Formula, Space group, System, Functional, Remark, Result
Ti₅Pd, Cmmm, -, EAM (force field), -, lowest optical phonon frequency at Γ (imaginary shown as negative) 22.84 cm^-1
ZnMg₃SeTe₃, Pmm2, -, PET-MAD-S 1.6 (machine-learned potential), -, E_f -1.01 eV per atom
BaSr₂Cu₆Al₃, C2/m, -, MACE-MPA-0 (machine-learned potential), -, compression modulus 46 GPa
CdSiS₃, R3̄, -, optPBE-vdW, -, electron effective mass 0.12 m_e
YLu₃S₈, P1, -, PBEsol, without LO-TO splitting, highest optical phonon frequency at Γ 506 cm^-1
Li₂TlAs, Fm3̄m, -, MACE-MPA-0 (machine-learned potential), -, average volume per atom 19.2 Å3/atom
SrCa₄CdSe₆, C2/m, -2.4% biaxial strain in the (010) plane, PET-OMat-S (machine-learned potential), -, elastic strain energy 9.466 meV atom⁻¹; mean in-plane stress σ∥ (positive = tensile) -2.392 GPa
HgCd₄S₂Se₃, R3m, -, PBEsol+D3, -, average volume per atom 26.6 Å3/atom
GaAlN₂, R3m, -1% biaxial strain in the (10-10) plane, r²SCAN, -, elastic strain energy 2.936 meV atom⁻¹; mean in-plane stress σ∥ (positive = tensile) -4.357 GPa
AuGaSn, F4̄3m, on the lattice of NiGaSn, r2SCAN+rVV10, -, N(E) within ~0.2 eV of EF 0.226 states/eV per atom; Fermi velocity averaged over the Fermi surface 11.35 10⁵ m/s; free-carrier plasma energy averaged over all directions 6.971 eV; orientationally averaged ρλ figure of merit 12.72 10⁻¹⁶ Ω m²
SiSn₃O₈, C2/m, -, r²SCAN, -, Debye temperature (elastic) 632.9 K
Na2LiTlI4, Cmmm, -, r²SCAN, -, electron effective mass 0.41 m_e
SbSeCl, P3m1, -, rVV10, -, average volume per atom 28.6 Å3/atom
SrIn₂S₂Se₂, Cccm, -, PBEsol, -, total (electronic + ionic) dielectric constant 11.4
Ba₃P₂O₂Se₆, P3̄m1, +0.75% biaxial strain in the (0001) plane, r²SCAN, -, average volume per atom 28.5 Å3/atom
Au₂HgGeS₂Se₂, C2, -, r²SCAN, doubtful, directionally averaged hole effective mass (harmonic mean) 0.893 m_e
Ti2Sn, I4/mmm, +1.2% shear strain between [001] and [100], r2SCAN-L, -, N(E) within ~0.2 eV of EF 1.124 states/eV per atom; Fermi velocity averaged over the Fermi surface 1.807 10⁵ m/s; elastic strain energy 0.765 meV atom⁻¹; shear stress component 1.134 GPa
ZrMgSi, P6̄m2, -, PET-OMAD-S (machine-learned potential), doubtful: it relaxed to a cell whose proportions differ from the given one's by over 8%, compression modulus 98 GPa
Cs2MoBr5, P4/mmm, -, HISS, not the ground state, lowest optical phonon frequency at Γ (imaginary shown as negative) 19.36 cm^-1
HfRh₄Zn₂Ga, P4/mmm, -, HSE06, -, elastic constant C33 309.3 GPa; elastic constant C44 100.5 GPa; polycrystalline Poisson's ratio ν (Hill average) 0.299; polycrystalline P-wave velocity 5.302 km s⁻¹; transverse acoustic velocity vT in polycrystalline form 2.838 km s⁻¹; Debye temperature (elastic) 389.6 K
Ag₄ZrTe₃S, Cm, -, HSE06, -, density ρ 5.949 g cm⁻³; average distance from each atom to its closest neighbor 2.628 angstrom; a-axis lattice constant 8.992 angstrom; lattice constant b 9.187 angstrom; c-axis length 7.675 angstrom; lattice angle β of the conventional cell 124.4 degrees
Ir₂Co₄AlGa₅, I4/mmm, -, optPBE-vdW, -, N(E) within ~0.4 eV of EF 0.470 states/eV per atom; DOS spin polarization near EF 11.11 %; max. atomic spin moment ms 0.326 μB
Li₂HfCl₆, R3̄, -, DD-r2SCANH, -, calculated bandgap 7.36 eV
Mn₃Co, Pm3̄m, -, mBEEF, doubtful, N(E) within ~0.2 eV of EF 1.190 states/eV per atom; Fermi velocity averaged over the Fermi surface 3.243 10⁵ m/s